Task: estimate the DFT-PBEsol result for Na2Mg2SbAs (P4mm) (1 + 1 superlattice).
Answer: effective mass of electrons 0.14 m₀

Q: What does DFT (LDA) give for Ca4H6BrCl (C2/m) (remark: doubtful)?
A: The effective mass of electrons is 0.72 m₀.

Q: What does DFT (r2SCAN) give for Ca3NSb (P6_3/mmc, No. 194)?
A: The effective mass of electrons is 0.45 m₀.

Q: What does hybrid DFT (HSE06) give for Ca2CdSO6 (R-3)?
A: The effective mass of electrons is 0.45 m₀.

Task: estimate the r²SCAN+rVV10 result for Al2Se2S (Cm, No. 8).
Answer: effective mass of electrons 0.54 m₀

Q: What does DFT (r2SCAN) give for ordered GaP0.8Sb0.2 (I-4m2, No. 119)?
A: The effective mass of electrons is 0.20 m₀.

Q: What does AK13 give for BaIn2O4 (P2_1/m, No. 11)?
A: The effective mass of electrons is 0.53 m₀.

Q: What does DFT-PBEsol give for ordered Mg0.5Cd0.25Zn0.25S (R3m, No. 160)?
A: The effective mass of electrons is 0.28 m₀.